compound & symmetry & functional & result \\
\hline
Hf$_3$Pd$_5$ & P4/mmm & BEEF-vdW & density of electronic states g(E) within roughly 0.2 eV on either side of the Fermi level 0.539 states/eV per atom; G$_H$ 51.64 GPa; polycrystalline Young's modulus (Hill) 139.1 GPa; elastic tensor component C$_{11}$ 194.9 GPa; elastic tensor component C$_{12}$ 149.0 GPa; elastic tensor component C$_{13}$ 108.3 GPa \\
FeTa2TeS5 & Cm & MGGAC & density of electronic states g(E) within roughly 0.2 eV on either side of the Fermi level 0.144 states/eV per atom; spin polarization near E$_F$ -24.25 %; max. atomic spin moment m$_s$ 2.460 μB \\